Simulation summary

DFT-r2SCAN run on TmCoGe (1 0 1) surface (#62) finished: workfunction = 3.2 eV
r²SCAN+rVV10 run on Gd5Bi3 (#193) finished: modulus of elasticity in shear = 30 GPa, elastic modulus = 77 GPa
DFT-r2SCAN run on Zr3SiN (#63), neutral V_N finished: change in net magnetic moment per vacancy = 0.00 μ_B
r²SCAN+rVV10 run on Hf3NbO (#221) finished: D_calc = 12.32 g cm⁻³, energy relative to competing phases = 83 meV atom⁻¹, cohesive energy = 7.05 eV per atom, electronic density of states at the Fermi level N(E_F) = 0.48 per eV per atom
r²SCAN+rVV10 run on TiTeS (#156) finished: modulus of elasticity in shear = 22 GPa, elastic modulus = 53 GPa
HSE06+D3 run on BiAlSe3 (#40), neutral V_Se finished: change in net magnetic moment per vacancy = 0.00 μ_B
DFT-HSE06 run on RuP3 (#2) finished: calculated electronic band gap = 2.0 eV
the RPA on parting layers (on PBEsol's orbitals, with r²SCAN+rVV10's spacing and relaxation) run on PbO (#31) finished: exfoliation energy per unit area at the RPA level = 20.0 meV Å⁻²